{"formula": "clean MgO(100) slab", "case": "surface O atom (bonded to 4 Mg, and to W of the adsorbate; 0.5 Å above the adsorbate-free surface's top heavy atom) beside intact adsorbed WF6, coverage 0.71 per nm²", "xc": "r2SCAN+rVV10", "remark": "a bond of the surface opens", "distance from O to its nearest bonded Mg neighbour [angstrom]": 2.27, "longest O–Mg bond [angstrom]": 2.28, "substrate–adsorbate bond distance d(O–W) [angstrom]": 1.94}